First-principles data

C_O with added H near the a-HfO2/a-InGaZnO4 interface, distance from interface 1 into the amorphous InGaZnO4: 6.1 Å
functional: DFT-r2SCAN
remark: one site in one model; includes a wider rearrangement of the stack; an unsure charge correction; the passivant doesn't stay bonded at the defect; its depth differs with its charge; not checked against measurements
energy to release H to an interstitial site 5.8 Å into amorphous InGaZnO4, Fermi level at the VBM of amorphous InGaZnO4: -0.33 eV
energy to release H to an interstitial site 5.8 Å into amorphous InGaZnO4, Fermi level at mid-gap of amorphous InGaZnO4: -0.33 eV
energy to release H to an interstitial site 5.8 Å into amorphous InGaZnO4, Fermi level at the CBM of amorphous InGaZnO4: -0.33 eV